formula; space group; case; method; remark; result
ruthenium (Ru); #194; P at a vacancy trap site; DFT-r2SCAN; "not checked against measurements; the small cell strains the interstitial, raising its energy"; "log10 of the vacancy-to-host-atom ratio at which half of the phosphorus is trapped at 100 °C -80.7; log10 of the vacancy-to-host-atom ratio at which half of the phosphorus is trapped at 400 °C -45.5; log10 of the vacancy-to-host-atom ratio at which half of the phosphorus is trapped at 800 °C -29.3"
gaseous In(CH2SiMe3)Cl2; -; name: dichloro(trimethylsilylmethyl)indium; r2SCAN-D4//ωB97X-D3(BJ); not checked against measurements; "IE_v 9.34 eV; adiabatic ionization potential 8.86 eV; E(neutral) − E(anion) with both at the neutral equilibrium geometry 0.33 eV; adiabatic electron affinity Eea 1.81 eV; vertical photodetachment energy of the anion 2.66 eV"
SiH4 adsorbed on fluorinated anatase TiO2(101), with 5.2 terminal F and 5.2 bridging F per nm²; -; coverage 0.86 per nm², intact; r2SCAN+rVV10; -; "net Bader charge of the adsorbate 0.03 e; vacuum level shift ΔE_vac due to adsorption -0.04 eV"
amorphous SiO2; -; one CH4 molecule, at one cell's lowest site, centred 3.38 Å from the nearest atom of the undisturbed glass, closest contact H to O 2.82 Å; r2SCAN on r2SCAN+rVV10 geometries; "not checked against measurements; a learned potential made the glass"; dissolution energy (referenced to the free gas, negative if favorable) -0.09 eV
pristine (-111) facet of m-ZrO2; -; reacted H2S (split into SH (on Zr) and H (on O)), coverage 0.75 per nm²; r2SCAN on r2SCAN+rVV10 geometries; other products may be lower; vacuum level (VL) shift due to the adsorbate, referenced to the adsorbate-free surface 0.03 eV
dissociative (e,2e) reaction of gas-phase PHBr2 leading to neutral PBr2 and the H⁺ ion; -; -; PBE0-D3(BJ)//ωB97X-D3(BJ); not checked against measurements; 0 K thermochemical limit for the reaction 16.54 eV
gaseous SrF2; -; -; PBE0-D3(BJ); -; "r(Sr-F) between the central atom and the ligand 2.111 Å; intrinsic atomic orbital charge on the central Sr 1.93 e; q(Sr) of the central atom from Bader analysis 1.69 e"
antifluorite dirhodium phosphide; -; -; PBEsol + Boltzmann transport; the same calculation in r2SCAN missed its lab check; "phonon contribution to the electrical resistivity at 295 K 3.80 μΩ·cm; phonon contribution to the electrical resistivity at 373 K 4.96 μΩ·cm; phonon contribution to the electrical resistivity at 673 K 9.30 μΩ·cm"